According to r2SCAN, F on C's site next to interstitial O in 4H-SiC (P63mc) (in its lowest form at each charge) (remark: not checked against measurements) has a lowest principal value of the elastic dipole tensor for q = +1, EF = E_VBM (positive = expansive) of 6.3 eV, an intermediate principal double-force moment of the defect (elastic dipole, positive = expansive), charge +1, Fermi level at the top of the valence band of 10.0 eV and a P1 in the +1 charge state for EF = Ev (elastic dipole principal values ordered P1 ≥ P2 ≥ P3, positive for dilatation of the crystal) of 25.0 eV. According to r2SCAN, interstitial In in monoclinic HfO2 (P21/c) (in the lowest form on its migration path) (remark: a rival form or path lies close; not checked against measurements) has a lowest principal value of the elastic dipole tensor for q = +3, EF = E_VBM (positive = expansive) of 6.1 eV, an intermediate principal double-force moment of the defect (elastic dipole, positive = expansive), charge +3, Fermi level at the top of the valence band of 20.8 eV and a P1 in the +3 charge state for EF = Ev (elastic dipole principal values ordered P1 ≥ P2 ≥ P3, positive for dilatation of the crystal) of 29.4 eV. At the DD-r2SCAN level, a nearest-neighbor N_O–V_Al pair in sapphire (Al2O3) (lowest formation energy configuration for each q) (remark: the supercell may bias an open shell's anisotropy; not checked against measurements) shows a lowest principal value of the elastic dipole tensor for q = -3, EF = E_VBM (positive = expansive) of 1.9 eV, an intermediate principal double-force moment of the defect (elastic dipole, positive = expansive), charge -3, Fermi level at the top of the valence band of 21.2 eV and a P1 in the -3 charge state for EF = Ev (elastic dipole principal values ordered P1 ≥ P2 ≥ P3, positive for dilatation of the crystal) of 23.1 eV. At the r2SCAN level, a nearest-neighbor C_Si–Cr_i pair in diamond cubic Si (lowest formation energy configuration for each q) (remark: the pair may not be bound) shows a lowest principal value of the elastic dipole tensor for q = +1, EF = E_VBM (positive = expansive) of -11.7 eV, an intermediate principal double-force moment of the defect (elastic dipole, positive = expansive), charge +1, Fermi level at the top of the valence band of -9.1 eV and a P1 in the +1 charge state for EF = Ev (elastic dipole principal values ordered P1 ≥ P2 ≥ P3, positive for dilatation of the crystal) of -7.0 eV.